Computed values

compound  system  functional  remark  result
H-for-Si substitution at one site 5.1 Å below the Si-terminated C49-TiSi$_2$(021) surface  axes a < c < b, H sits at the side of the vacancy, whose formation is included  rev-vdW-DF2  this method missed its lab check on pure metals; the real surface would probably be partly covered by its own adatoms  substitution energy E$_{sub}$, H on Si site, μ_H = ½ μ(H$_2$, gas), μ_Si = μ(bulk Si) 1.86 eV
Ru(0001) slab with a single Ir-for-Ru substitution at 4.2 Å depth  -  BEEF-vdW on rescaled rev-vdW-DF2 geometries  the same calculation in rev-vdW-DF2 missed its lab check on pure metals  E$_{sub}$ (Ir replacing Ru, solid Ir and Ru as references) -0.22 eV